Calculated properties

crystal	space group	system	functional	remark	result
molybdenum	Im3̄m	suspended (100)-oriented film, 1.1 nm in thickness,, 7-atomic-layer slab, ordered F adsorption on the top side at a coverage of 10.1 × 10¹⁴ atoms/cm²	DFT (r2SCAN)	-	geometry-optimised interlayer separation (layers 1 and 2 from the top) 1.533 Å; geometry-optimised interlayer separation (layers 2 and 3 from the top) 1.575 Å; geometry-optimised interlayer separation (layers 3 and 4 from the top) 1.562 Å
moly disilicide	I4/mmm	suspended (001)-oriented film, 0.78 nm in thickness,, 6 atomic layers, Si termination top and bottom, bulk-truncated d_12(Si–Mo) = 1.29 Å, ordered Cl adatoms (9.7 nm⁻²) on the top face only	DFT (r2SCAN)	-	geometry-optimised interlayer separation (layers 1 and 2 from the top) 1.299 Å; geometry-optimised interlayer separation (layers 2 and 3 from the top) 1.279 Å; geometry-optimised interlayer separation (layers 3 and 4 from the top) 1.276 Å
CoAl	Pm-3m	free-standing 0.71 nm thick (100) film, 5 atomic layers, both faces Al-terminated	DFT-PBEsol	-	geometry-optimised interlayer separation (layers 1 and 2 from the top) 1.300 Å; geometry-optimised interlayer separation (layers 2 and 3 from the top) 1.492 Å; geometry-optimised interlayer separation (layers 3 and 4 from the top) 1.492 Å
NbAs	I41md	free-standing 0.52 nm thick (100) film, 3 atomic layers	DFT (r2SCAN)	magnetic here, unlike the bulk, perhaps spuriously	geometry-optimised interlayer separation (layers 1 and 2 from the top) 1.712 Å; geometry-optimised interlayer separation (layers 2 and 3 from the top) 1.712 Å
nickel monoaluminide	Pm3̄m	suspended (100)-oriented film, 1.29 nm in thickness,, thickness 9 atomic layers, two Al-terminated surfaces, plus an ordered top-side O adlayer, areal density 6.1 at./nm²	DFT (r2SCAN)	-	geometry-optimised interlayer separation (layers 1 and 2 from the top) 1.437 Å; geometry-optimised interlayer separation (layers 2 and 3 from the top) 1.437 Å; geometry-optimised interlayer separation (layers 3 and 4 from the top) 1.424 Å
molybdenum monophosphide	P6̄m2	suspended (0001)-oriented film, 1.11 nm in thickness,, thickness 7 atomic layers, two Mo-terminated surfaces, plus an ordered top-side H adlayer, areal density 5.5 at./nm²	DFT (r2SCAN)	-	geometry-optimised interlayer separation (layers 1 and 2 from the top) 1.470 Å; geometry-optimised interlayer separation (layers 2 and 3 from the top) 1.641 Å; geometry-optimised interlayer separation (layers 3 and 4 from the top) 1.616 Å
copper dialuminide	I4/mcm	suspended (100)-oriented film, 0.8 nm in thickness,, 8 atomic planes thick, aluminum outermost on each side, initially 1.09 Å from the aluminum plane beneath	DFT (r2SCAN)	-	geometry-optimised interlayer separation (layers 1 and 2 from the top) 0.791 Å; geometry-optimised interlayer separation (layers 2 and 3 from the top) 1.130 Å; geometry-optimised interlayer separation (layers 3 and 4 from the top) 0.830 Å
Ir	Fm-3m	free-standing 0.77 nm thick (100) film, 4 atomic layers, with 6.7 H atoms/nm² adsorbed in an ordered layer on the top face	DFT (r2SCAN)	-	geometry-optimised interlayer separation (layers 1 and 2 from the top) 1.850 Å; geometry-optimised interlayer separation (layers 2 and 3 from the top) 1.966 Å; geometry-optimised interlayer separation (layers 3 and 4 from the top) 1.823 Å